First-principles data

## Ni2PtV (space group I4/mmm, tetragonal)
DFT (r2SCAN) results
Vzz at the Pt nucleus: -18.1 ×10²¹ V/m²
platinum electric field gradient (EFG) asymmetry parameter: 0.02

## BaRhAuBi2 (space group P21/m)
r²SCAN+rVV10 results
Vzz at the Au nucleus: -4.98 ×10²¹ V/m²
gold electric field gradient (EFG) asymmetry parameter: 0.16
size of the Au NMR quadrupolar coupling CQ: 65.9 MHz
highest zero-field quadrupole resonance frequency of the Au nuclei: 33.1 MHz

## CuIn2PSe2 (space group I-4m2, tetragonal), holes
HSE06 with spin–orbit coupling results
S at carrier concentration 1e+18 cm⁻³ and T = 600 K: 618 μV K⁻¹
S at carrier concentration 1e+19 cm⁻³ and T = 600 K: 422 μV K⁻¹
S at carrier concentration 1e+20 cm⁻³ and T = 600 K: 237 μV K⁻¹
S at carrier concentration 1e+21 cm⁻³ and T = 600 K: 99 μV K⁻¹

## W0.25Mo0.75Se2/BiITe heterobilayer
r²SCAN+rVV10 with HSE06 band edges results
remark: this method failed a lab check: barrier for holes
valence-band edge of the bottom layer above that of the top layer: -0.180 eV

## CoCu4Pd5 (space group P4/mmm, tetragonal)
r²SCAN with spin–orbit coupling results
Co orbital magnetic moment (spin quantization axis along c): 0.118 Bohr magnetons

## Bi2Ge2Se5 (space group P-3m1, trigonal), conduction-band electrons
HSE06 with spin–orbit coupling results
max. power factor/τ (T = 600 K): 19 ×10¹⁰ W/(m K² s)
max. power factor/τ (T = 900 K): 37 ×10¹⁰ W/(m K² s)

## AlGaAs2 (001) [zincblende (100)] deposited on ZnSnAs2 (100), coincidence cell 4
r²SCAN+rVV10 results
remark: not checked against measurements
valence-band edge of the film above that of the substrate: -0.41 eV
conduction-band edge of the film above that of the substrate: 0.69 eV

## melt-quenched amorphous Nb28.57O71.43, point defect Co_{Nb}, average over sites
hybrid DFT (HSE06) results
remark: this method failed its lab check; a learned potential made the glass
(2−/3−) CTL above the VBM: 2.28 eV
(2−/3−) CTL below the CBM: 2.03 eV

## RbCuUS3 (space group Cmcm)
DFT (r2SCAN) results
size of the Cu NMR quadrupolar coupling CQ: 3.54 MHz
highest zero-field quadrupole resonance frequency of the Cu nuclei: 1.84 MHz

## Ca3HfN6Zr2 (space group C2/m, monoclinic), point defect Pr_{Ca}, Wyckoff position 2a at (0, 0, 0), chemical potentials most favourable to the defect
r²SCAN with HSE06 band edges results
remark: further charges may be stable
defect formation energy at the valence band maximum (q = 0): 0.04 eV

## IrRhSn2Sr (space group P4/nmm, tetragonal)
DFT (r2SCAN) results
Vzz at the Ir nucleus: 5.77 ×10²¹ V/m²
iridium electric field gradient (EFG) asymmetry parameter: 0.00
size of the Ir NMR quadrupolar coupling CQ: 114 MHz
highest zero-field quadrupole resonance frequency of the Ir nuclei: 56.9 MHz

## AlBa3Ge2 (space group Pnma, orthorhombic)
DFT (r2SCAN) results
net magnetic moment μ: 0.00 μB/atom

## B2O6ScY (space group R-3, rhombohedral)
DFT (r2SCAN) results
m*_pol (electron): 5.9 m₀

## SnS2/Bi2Se3 heterobilayer
r²SCAN+rVV10 results
dipole-induced potential step at the interface: 0.001 eV

## LuBiO3 (space group C2/c), Pb on Bi's site
r²SCAN with HSE06 band edges results
(1+/0) CTL above the VBM: 1.13 eV
(1+/0) CTL below the CBM: 2.97 eV
(0/1−) CTL above the VBM: 1.18 eV
(0/1−) CTL below the CBM: 2.92 eV

## C7Y4 (space group P21/c, monoclinic), holes
HSE06 with spin–orbit coupling results
max. power factor/τ (T = 600 K): 19 ×10¹⁰ W/(m K² s)
max. power factor/τ (T = 900 K): 29 ×10¹⁰ W/(m K² s)

## PaSe4Tb (space group C2/m, monoclinic)
r²SCAN+rVV10 results
remark: 4f levels left out
DFT+SOC formation energy: -1.775 eV atom⁻¹

## Be2K2Na4O5 (space group P42/mnm, tetragonal), point defect Gd_{Na}, 4e position (0, 0, 0.23), grown under conditions most conducive to this defect
r²SCAN with HSE06 band edges results
remark: further charges may be stable
formation energy (EF = Eg/2): 0.32 eV

## Hf3Ir5B2 (space group P4/mbm), electrons
r²SCAN with spin–orbit coupling results
remark: The undoped crystal's own electrons and holes change the coefficient by 10 μV/K or more up to 10²¹ per cm³ at 300 K, up to 10²¹ at 600 K and up to 10²¹ at 900 K, and the second set's often at heavier doping and lower temperature too. Those values hang on the overlap, and on giving electrons and holes the same relaxation time. r2SCAN can close a real gap. HSE06 gives these bands no gap
S at carrier concentration 1e+18 cm⁻³ and T = 300 K: -1 μV K⁻¹
S at carrier concentration 1e+19 cm⁻³ and T = 300 K: -1 μV K⁻¹
S at carrier concentration 1e+20 cm⁻³ and T = 300 K: -1 μV K⁻¹
S at carrier concentration 1e+21 cm⁻³ and T = 300 K: -1 μV K⁻¹

## AlMnS4Zn (space group Imma, orthorhombic)
r²SCAN with spin–orbit coupling results
magnetocrystalline anisotropy constant: 0.083 MJ/m³
E_MCA: 0.066 meV per magnetic atom
μ₀H_K: 0.57 T
magnetic hardness parameter κ: 0.88
upper bound on (BH)_max: 27 kJ/m³

## GaInO4Zn (space group R3m, rhombohedral), point defect Mn_{Zn}
r²SCAN with HSE06 band edges results
classical CC-diagram barrier to nonradiative electron trapping by a defect of charge +2: 0.10 eV

## Al3AuCa3Sn2 (space group P-62m, hexagonal)
DFT (r2SCAN) results
Vzz at the Au nucleus: -1.04 ×10²¹ V/m²
gold electric field gradient (EFG) asymmetry parameter: 0.00

## film of Zr (0001) on BiInO3 (100)
r²SCAN+rVV10 with HSE06 band edges results
remark: this method failed a lab check: a barrier's change between two metals on one substrate
n-type SBH: 1.20 eV

## AuBi4Pd (space group I4/mcm, tetragonal)
r²SCAN+rVV10 results
size of the Au NMR quadrupolar coupling CQ: 36.6 MHz
highest zero-field quadrupole resonance frequency of the Au nuclei: 18.3 MHz

## NbIrZn2 (space group Pmmn), 193Ir Mössbauer spectrum
DFT (r2SCAN) results
iridium quadrupole splitting Δ: -2.90 mm/s
Vzz at the Ir nucleus: -18.4 ×10²¹ V/m²
iridium electric field gradient (EFG) asymmetry parameter: 0.33

## Au2Rb2S4Ti (space group P42/mcm, tetragonal), 197Au Mössbauer resonance
r²SCAN+rVV10 results
gold quadrupole splitting Δ: -1.18 mm/s
Vzz at the Au nucleus: -11.0 ×10²¹ V/m²
gold electric field gradient (EFG) asymmetry parameter: 0.25

## Ca3CoIrO6 (space group C2/c)
r²SCAN+U results
size of the Ir NMR quadrupolar coupling CQ: 577 MHz
highest zero-field quadrupole resonance frequency of the Ir nuclei: 309 MHz

## AuLaTe (space group P4/nmm, tetragonal)
r²SCAN+rVV10 results
size of the Au NMR quadrupolar coupling CQ: 265 MHz
highest zero-field quadrupole resonance frequency of the Au nuclei: 133 MHz

## Cl2OOs (space group Immm, orthorhombic)
r²SCAN+rVV10 shifted to the HSE06 gap results
refractive index n (λ → ∞): 3.42
refractive index n (λ = 589 nm): 3.73

## anorpiment (As2S3) (space group P-1)
r²SCAN with spin–orbit coupling results
Seebeck coefficient α (undoped, direction of maximum σ, T = 900 K): -53 μV K⁻¹
zero-doping Seebeck coefficient at 900 K in the second most conductive principal direction: 136 μV K⁻¹
Seebeck coefficient α without doping (third most conductive axis, T = 900 K): -194 μV K⁻¹

## Cl12PtSc7 (space group R-3, rhombohedral)
r²SCAN shifted to the HSE06 gap results
direct optical absorption coefficient α at λ = 589 nm: 14 per μm

## ScFeNiP2 (space group I-4m2)
r²SCAN with spin–orbit coupling results
Fe orbital magnetic moment (spin quantization axis along c): 0.030 Bohr magnetons
orbital moment μL of Fe for spins parallel to the a axis: 0.024 Bohr magnetons